DFT results

Task: estimate the DFT-LDA result for the (11-20) surface of In3Ga2As2Sb3 (R3m) (6.6 Å film).
Answer: electron affinity 4.6 eV

Task: estimate the r2SCAN meta-GGA result for NaLiAg$_{4}$Cl$_{6}$ (sodium lithium silver chloride) (Cmmm).
Answer: bulk modulus 44 GPa

Task: estimate the HSE06 hybrid DFT result for a Pd$_{\mathrm{Fe}}$ center in Fe-Ir compound FeIr$_{3}$ (P4/mmm) (1 in 8).
Answer: density of states within about 0.4 eV of the Fermi level 0.704 states/eV per atom, spin polarisation near the Fermi level 0.33 % and largest spin moment on one atom 3.665 μB

Task: estimate the vdW-DF2 result for Cd substituting for Al in Ba3AlO5 (I4/mcm) (1 in 8).
Answer: density of states within about 0.4 eV of the Fermi level 0.978 states/eV per atom

Task: estimate the SOGGA result for the (100) face of Co$_{3}$NiSiGe (Pmn2$_{1}$) (7.4 Å film).
Answer: work function 4.9 eV

Task: estimate the DFT (PBEsol) result for the (110) face of Ru-Pd-Ga compound RuPdGa$_{2}$ (Fm-3m) (4.3 Å film).
Answer: work function 4.7 eV

Q: What does r2SCAN meta-GGA give for a P$_{\mathrm{Se}}$ center (site 3 of 3) in Zr$_{2}$TiSe$_{3}$Te$_{3}$ (P3m1) (1 in 12) (remark: doubtful: the average over energy may be far from the value at the Fermi level itself, and can even change the other way)?
A: The density of states within about 0.4 eV of the Fermi level is 0.247 states/eV per atom.

Q: What does DFT (PBEsol) give for LiAg5I6 (P31m)?
A: The density is 5.448 g/cm³, the mean distance to the nearest neighbour is 2.772 Å, the lattice constant a is 7.870 Å, the lattice constant c is 7.431 Å, the mean distance from Ag to its 4 nearest neighbours is 2.792 Å and the mean distance from Li to its 4 nearest neighbours is 2.746 Å.

Task: estimate the HSE06 hybrid DFT result for a (11-20) slab of Rb-Na-Tl-Bi compound RbNaTlBi (about 11 Å thick (on the ordered crystal's own axes), with K for the outermost Na).
Answer: electron affinity 1.6 eV

Task: estimate the HSE06 hybrid DFT result for B substituting for C (next to 2 Al) in Y5Al3C4 (P4/mbm) (12.5% B).
Answer: density of states within about 0.4 eV of the Fermi level 0.212 states/eV per atom

Q: What does HSE06 hybrid DFT give for the Zr-Pt-Ni compound Zr$_{2}$PtNi (Pmn2$_{1}$)?
A: The calculated band gap is 0.0 eV.

Task: estimate the r2SCAN meta-GGA result for a S$_{\mathrm{N}}$ center (site 2 of 2) in Ga$_{6}$N$_{2}$PAs$_{3}$ (P1) (1 in 4).
Answer: density of states within about 0.4 eV of the Fermi level 0.093 states/eV per atom

Q: What does N12 give for a Bi$_{\mathrm{Sb}}$ center (site 2 of 4) in In$_{3}$Ga$_{2}$PSb$_{4}$ (R3m) (1 in 16) (remark: doubtful: it includes the strain energy of another functional's geometry)?
A: The substitution energy is 0.4 eV.

Q: What does r2SCAN meta-GGA give for the Au-Cu-In compound Au$_{2}$CuIn (I-4m2)?
A: The lattice constant a is 4.025 Å and the lattice constant c is 8.355 Å.

Task: estimate the r2SCAN meta-GGA result for ordered Sn$_{0.25}$Ge$_{0.75}$ (Cmcm).
Answer: formation energy 0.0 eV/atom

Q: What does MACE-MPA-0 (machine-learned potential) give for the Co-Ag-Cu compound Co$_{5}$Ag$_{2}$Cu (P3m1)?
A: The formation energy is 0.3 eV/atom.